transition-state theory on r²SCAN+rVV10 predicts that the reaction Si-O + H2S → Si-SH + H-O of one molecule with one Si-O bond in BPSG with an atomic ratio B:P:Si = 3:2:14 (modeled as Si$_{28}$B$_{6}$P$_{4}$O$_{75}$) (attack on the Si of an SiO4 unit at one 1.62 Å bond chosen for a low saddle point, leaving O shared by 2 Si with a bridging angle of 144°) (remark: not checked against measurements; the glass is a bond-switching model; may be several orders of magnitude too high; no tunnelling or back reaction) has a log10 of the first-order rate constant in s⁻¹ at 25 °C for a molecule adjacent to the bond of -11.5 and a log10 of the reaction rate per bond in s⁻¹ at 25 °C, in equilibrium with the gas at 1 bar of -14.2.
transition-state theory on r²SCAN+rVV10 predicts that the reaction AlCl3 → AlCl2* + Cl* (dissociative adsorption) on Si(100) p(2×2) with buckled dimers and no adsorbates (computational cell spanning 1.18 nm^2) (remark: this method missed its lab check on barriers; a lower path may exist; the saddle may be that of another motion) has a log_10 k(100 °C) for barrier crossing by the adsorbed reactant (k in s⁻¹) of 6.4, a log_10 k(200 °C) for barrier crossing by the adsorbed reactant (k in s⁻¹) of 7.7, a log_10 k(300 °C) for barrier crossing by the adsorbed reactant (k in s⁻¹) of 8.6 and a log_10 k(400 °C) for barrier crossing by the adsorbed reactant (k in s⁻¹) of 9.2.
optB88-vdW//rev-vdW-DF2 gives H$_{2}$O on Mo(110) precovered with 1.7 ethylbenzene molecules per nm² (1.75 nm² cell, PhEt: ethylbenzene) (remark: the same calculation in rev-vdW-DF2 missed its lab check on clean surfaces; the search may have missed a lower arrangement of the layer) a ΔE$_{ads}$ (negative for stable adsorption) of -0.58 eV.
HSE06 band edges on the r²SCAN+rVV10 line-up predicts that a wurtzite-type Al$_{0.67}$Sc$_{0.33}$N(0001) capacitor with Ti-terminated TiN(111) electrodes at zero bias (8 cation planes thick, ordered alloy with zigzag chains of the rarer cation, rock-salt TiN strained to fit the film, abrupt single-domain model, with 1/3 N removed and 1/3 O added for each outermost cation at its top interface, polarized away from the top interface) (remark: this method missed its lab check; the electrode is strained by up to 5.6%) has an electron SBH at the interface on the tail side of the polarization vector of 0.75 eV, an electron SBH at the interface on the head side of the polarization vector of 2.15 eV, a p-type SBH (polarization away from the interface) of 3.59 eV and a hole barrier Φ$_{h}$ at the interface with positive bound polarization charge of 2.19 eV.